First-principles data

- FrLuSe2 (space group R-3m), +0.8% biaxial strain in the (10-10) plane: PBEsol (remark: without LO-TO splitting) highest Γ-point phonon frequency 166 1/cm
- MgPt₂Al (space group I4/mmm, #139): optB88-vdW average DOS within approximately ±0.2 eV of the Fermi level 0.317 states/eV per atom, average v_F 8.021 10⁵ m/s
- PtNi₂Ga₃ (space group P4/mmm, #123): PET-OMat-S (machine-learned potential) lowest optical phonon frequency at Γ (imaginary shown as negative) 40.27 1/cm
- Ba₂CdAs₂ (space group Cmc2₁, #36): PBEsol highest Γ-point phonon frequency of the simulation cell 165.0 1/cm
- L12 Ni₃Co (space group Pm-3m, #221): PET-OMat-S (machine-learned potential) (remark: without LO-TO splitting) highest Γ-point phonon frequency 275 1/cm
- Ce₃FeN (space group Pm-3m, #221): MACE-MPA-0 (machine-learned potential) (remark: not the ground state) volume 22.4 Å³ per atom
- In3Al2PSb4 (space group R3m), +1% biaxial strain in the (0001) plane: PET-OMat-S (machine-learned potential) (remark: without LO-TO splitting) highest Γ-point phonon frequency 401 1/cm
- CuNb₂Sb₃ (space group P-4m2, #115): vdW-DF2 lowest optical phonon frequency at Γ (imaginary shown as negative) 77.31 1/cm
- magnesium gallium selenide (space group P-42m, #111): PBEsol (remark: doubtful) static ε_r 10.1
- Mg₆GeO₈ (space group Fm-3m, #225), at 6 GPa: PBEsol calculated smallest direct gap 4.501 eV
- lanthanum arsenate (space group I4₁/amd, #141): r2SCAN+D4 calculated smallest direct gap 4.871 eV
- InGa₆P₇ (space group R3m, #160), at 6 GPa: PBEsol volume 19.5 Å³ per atom
- Sr₂Cu₃Ge (space group R-3m, #166): SevenNet-l3i5 (machine-learned potential) volume 20.1 Å³ per atom
- Sr₂FeCuO₆ (space group R-3, #148), fixed Sr₂FeAuO₆ cell: AM05 magnetic moment per atom 0.41 Bohr magnetons per atom
- GdGa₃O₆ (space group R3, #146), uniaxial strain ∥ [0001]: -2.4%: PBEsol (remark: without LO-TO splitting) highest Γ-point phonon frequency 678 1/cm
- Be₃ZnSe₄ (space group P-43m, #215), at 10 GPa: r2SCAN static ε_r 7.5
- NaTl-type lithium aluminide, +0.75% biaxial strain parallel to (110): r2SCAN+D3(BJ)-ATM average DOS within approximately ±0.2 eV of the Fermi level 0.153 states/eV per atom, average v_F 5.258 10⁵ m/s, directionally averaged bare plasma frequency 2.590 eV, direction-averaged ρλ 41.91 10⁻¹⁶ Ω m², energy relative to the unstrained structure 0.731 meV per atom, average in-plane stress (tensile positive) 0.982 GPa
- NbTa₅ (space group Cmmm, #65): PBEsol calculated E_g 0.00 eV
- CaHgO₂ (space group P6₃/mmc, #194): PBEsol volume 17.0 Å³ per atom
- Ti₅MoN₆ (space group P-62m, #189), fixed W₅MoN₆ cell: optB88-vdW average DOS within approximately ±0.4 eV of the Fermi level 0.527 states/eV per atom, degree of spin polarisation around E_F -3.01 %, maximum spin magnetic moment on a single atom 0.638 μB
- niobium disulfide (space group Cm, #8): LDA average DOS within approximately ±0.4 eV of the Fermi level 0.711 states/eV per atom
- Al₂PBi (space group I-42d, #122), uniaxial strain ∥ [001]: -1.5%: r2SCAN mean lateral strain ε_lat 0.510 %
- TiRu₅Al₄ (space group P4/mmm, #123): HSE06 (remark: doubtful: it includes the strain energy of another functional's geometry) enthalpy of formation -0.88 eV atom⁻¹
- HPbSeCl (space group C2/m, #12), +3% biaxial strain parallel to (001): HSE06 calculated E_g 2.44 eV
- Ti₄NiPt₃Ge₄ (space group P-43m, #215): LDA hole effective mass (harmonic mean over directions) 0.698 m₀
- Sb₃AsS₂Se₄ (space group Cm, #8): MACE-MPA-0+D3(BJ) (machine-learned potential) lowest optical phonon frequency at Γ (imaginary shown as negative) 41.18 1/cm
- Ga₅Si (space group P-62m, #189): AM05 enthalpy of formation 0.10 eV atom⁻¹
- RbNa₂H₃ (space group Immm, #71), uniaxial strain ∥ [001]: -0.75%: PBEsol energy relative to the unstrained structure 0.102 meV per atom, uniaxial tensile stress (negative in compression) -0.244 GPa
- Ba₂HgO₂Br₂ (space group C2/m, #12): HISS+SOC volume 26.3 Å³ per atom
- Sc6N3S2O (space group C2/m): vdW-DF3-opt2 volume 13.2 Å³ per atom
- lithium metaborate (space group C2/c, #15): MACE-MPA-0+D3(BJ) (machine-learned potential) lowest optical phonon frequency at Γ (imaginary shown as negative) 139.5 1/cm
- RuRhPt₂ (space group P4/mmm, #123): BEEF-vdW incompressibility 243 GPa